First-principles data

When a Hf atom (in a molecule with no bond to the surface; bonded to O and 11 C) of intact adsorbed Hf(MeCp)2Me(OMe) on (101)-oriented α-cristobalite SiO$_{2}$ with surface concentrations of 2.4 × 10¹⁴ OSi(CH3)3/cm² and 2.4 × 10¹⁴ OH/cm² (coverage = 0.61/nm2) is calculated with PBEsol ΔSCF on r2SCAN+rVV10 geometries (remark: its lab check passed, but had no case like this; one of several forms of this termination; its calibration, in a metal, may not carry over; less sure for a transition metal in a compound), the binding energy E$_{b}$ of the hafnium 4f7/2 level with respect to the vacuum level of the surface without adsorbates (calibrated to one measured line) is 19.86 eV.
We ran r2SCAN+rVV10 on a single Mo adatom on Al(111) with 0.25 ML Zr substituted into the top layer (remark: this method missed its lab check on metal adatoms; the adatom is metastable, as it's lower once it enters or rearranges the surface; functionals disagree on its spin; the added element's arrangement is assumed) and found that its atomic adsorption energy with respect to the isolated atom (negative means binding) is -2.274 eV.
We ran r²SCAN on a freestanding (100) thin film (t = 3.07 nm) of cobalt silicide CoSi (space group P2$_{1}$3, #198) (film of 56 atomic layers, two mixed Co/Si surfaces cut 1.32 Å above the underlying Co/Si layer, current along the more poorly conducting in-plane <100> direction at 300 K, site-projected using atomic spheres) (remark: magnetic here, unlike the bulk, perhaps spuriously; functionals differ widely on its moments) and found that its fraction of the ballistic conductance carried by layer 1 from the top (Si) is 0.5 %, its fraction of the ballistic conductance carried by layer 2 from the top (Co) is 3.2 %, its fraction of the ballistic conductance carried by layer 3 from the top (Co) is 3.3 %, its fraction of the ballistic conductance carried by layer 4 from the top (Si) is 0.1 %, its fraction of the ballistic conductance carried by layer 5 from the top (Si) is 0.1 % and its fraction of the ballistic conductance carried by layer 6 from the top (Co) is 2.4 %.
We ran ωB97M-V//r2SCAN+rVV10 on the reaction Zr* + NH3(g) → Zr(NH3)* at a top Zr atom (originally bonded to 6 F; already out on the surface, 6.4 Å from its lattice site) on fluorinated monoclinic ZrO2(-111), with 18.0 F per nm² (in a rebuilt form of the surface, 1.33 nm² cell) (remark: not checked against measurements; includes a rearrangement of the surface; the surface has many rebuilt forms, and lower ones may exist; the surface is metastable, as it has a lower form) and found that its ligand-uptake reaction energy is -1.44 eV.
When a defect pair of the oxygen self-interstitial and the oxygen self-interstitial in o-HfO$_{2}$ (space group Pca2$_{1}$, #29) (charge +1, spin 1/2, about C1 symmetry, nucleus: Hf with 8 O at 1.99 to 2.28 Å, 2.97 Å from the atom with the most spin) is calculated with DD-PBE0 on HSE06 geometries (remark: this charge is never the stable one; the electron may be partly the host's own; the isotropic part lacks core polarization), the isotropic hyperfine coupling constant of ¹⁷⁷Hf is 8.87 MHz and the dipolar ¹⁷⁷Hf hyperfine coupling constant T (A∥ = a$_{iso}$ + 2T) is 1.81 MHz.
We ran r2SCAN+rVV10//rev-vdW-DF2 on SiH$_{4}$* dissociation to SiH$_{3}$* + H* on the (10$\bar{1}$2) face of Si-terminated NbSi$_{2}$ carrying 3.9 N(CH$_{3}$)$_{2}$ per nm² (surface cell area 1.53 nm²) (remark: the same calculation in rev-vdW-DF2 missed its lab check on clean surfaces' barriers; the layer rearranges into a higher form than its reference, and a lower one may exist; it may split as it lands) and found that its activation energy from the adsorbed reactant is 0.00 eV.
When Hf$_{0.5}$Zr$_{0.5}$O$_{2}$:Ba (Pca2₁, 3.12% cation-site substitution, 1.56% of O sites vacant for charge balance) ((111) film with ε$_{xx}$ = ε$_{yy}$ = +1% in the film plane, one Zr$_{16}$Hf$_{15}$BaO$_{63}$ SQS supercell, homogeneous reversal via space group Pbcm, O atoms traversing the cation planes) is calculated with HSE06 on r2SCAN+rVV10 geometries, the calculated E$_{g}$ (at the transition state) is 5.11 eV.
We ran HSE06 on interstitial H near the interface of orthorhombic HfO2(100) on amorphous SiO2 (1.8 Å into the amorphous SiO2 from interface 1, bonded to 1 O at charge +1, bonded to 1 Si at charge -1) (remark: one site in one model; a metastable level; the H stays a proton, with its electrons on the stack's own atoms; this method missed its lab check) and found that its trap energy E$_{T}$ − E$_{V}$ for the 0/-1 transition, with respect to the a-SiO$_{2}$ valence band is 2.82 eV and its depth of the (0/-1) defect level below the conduction band edge of amorphous SiO$_{2}$ is 4.65 eV.
When gaseous La(CF3)2 (name: bis(trifluoromethyl)lanthanum) is calculated with binary-encounter-Bethe (BEB) theory on G0W0 levels//ωB97X-D3(BJ) (remark: not checked against measurements), the total electron ionization cross section at 50 eV is 14.1 Å², the total electron ionization cross section at 70 eV is 15.8 Å², the total electron ionization cross section at 100 eV is 16.3 Å², the total electron ionization cross section at 200 eV is 14.3 Å², the total electron ionization cross section at 500 eV is 9.12 Å² and the total electron ionization cross section at 1000 eV is 5.74 Å².
When P6_3mc ZnO with a substitutional Mn_Zn concentration of 5.9×10²⁰ cm⁻³ (1.39% of Zn sites) (non-SOC calculation, ordered array of neutral impurities, host at its undoped r2SCAN lattice constants) is calculated with r²SCAN (remark: not checked against measurements), the calculated mean energy of the lowest spin-majority Mn d level within the gap, measured from the valence-band maximum is 0.070 eV, the calculated bottom of the lowest majority-spin Mn d level in the gap (above the valence band edge) is 0.07 eV, the calculated top of the lowest majority-spin Mn-d gap state relative to the VBM is 0.080 eV, the filling of the lowest in-gap Mn d level (majority spin) is 100 % and the share on Mn of the lowest majority-spin Mn d level in the gap is 64 %.
When an O atom (neighbours Ga at 1.90 Å (which has 4 O), Zn at 2.01 Å (4 O), In at 2.08 Å (5 O), Zn at 2.18 Å (5 O)) in a-InGaZnO (In:Ga:Zn = 5:1:6) (melt-quench model no. 5, without defects) is calculated with r²SCAN (remark: not checked against measurements; a learned potential made the glass), the initial-state chemical shift of the O 1s binding energy from its mean in the defect-free film is 0.49 eV.
We ran optB88-vdW//rev-vdW-DF2 on the reaction Ru(chd)* → Ru(cyclo[CH2CHCHCHCHCH])* + H* on Al/Ru-terminated RuAl(110) (chd: 1,3-cyclohexadiene) (remark: the same calculation in rev-vdW-DF2 missed its lab check; the barrier may be too low, as DFT didn't follow the whole path) and found that its activation energy from the adsorbed reactant is 0.50 eV.
We ran HSE06 on interstitial hydrogen near the interfaces of SiO$_{2}$ with the two polar faces of Al$_{0.25}$Ga$_{0.75}$N (a-SiO$_{2}$, 3.6 Å from interface 1 on metal-polar Al$_{0.25}$Ga$_{0.75}$N(0001), 1 O neighbours for q = +1, 1 Si neighbours for q = -1) (remark: one site in one model; the defect moves or rebonds away from this site; not converged with the cell's size; its depth differs with its charge; this method missed its lab check; includes rebonding) and found that its mass-weighted displacement ΔQ between charge states +1 and -1 is 21.9 amu^½ Å.
When a threefold-coordinated Si atom with one dangling bond and three O neighbours, near the interface between SiO$_{2}$ and Si$_{0.5}$Ge$_{0.5}$(001) strained to the Si lattice (3.6 Å into the amorphous SiO2 from interface 2, total charge 0, reaction: Si-H + NH3 → Si-NH2 + H2) is calculated with HISS (remark: one path at one site in one model; an end point may not be fully relaxed; the products have a lower arrangement; not checked against measurements), the energy of the final configuration relative to an isolated uncharged passivated centre and one NH$_{3}$ molecule in vacuum is -0.09 eV.
When the band of the Si-N stretch of NH2 bonded to Si (mixed with the motion of the slab's own bonds; rock of NH2 bonded to Si; 7 modes per cell) at the reacting site after the step N-MoF5* + N2H4 → N-MoF4(NHNH2)* + HF (earlier: MoF6 binds at N-H and loses F as HF; one surface proton had also moved) on β-Si3N4(0001) with 6.0 NH2 and 6.0 NH per nm² (1.5 nm² cell) is calculated with PBEsol (remark: such values missed their lab check in r2SCAN+rVV10; the product may have lower forms), the intensity-weighted band center in the harmonic approximation is 856 1/cm.
We ran r²SCAN on charge-compensated Al/Gd co-doped polar orthorhombic HfO$_{2}$ (Pca2_1) with Al on 6.25% and Gd on 6.25% of cation sites and vacancies on 3.12% of O sites (unstressed, disorder represented by a single Hf$_{28}$Al$_{2}$Gd$_{2}$O$_{62}$ quasirandom cell) (remark: the polar phase is strongly distorted; the cell is held, and may deform if free) and found that its mean static relative permittivity at constant strain is 27.4, its ε$_{11}$^S (static, a = long axis) is 19.5, its ε$_{22}$(0), electronic plus ionic, at fixed strain is 30.1 and its ε$_{33}$^S (static, polar axis c) is 32.6.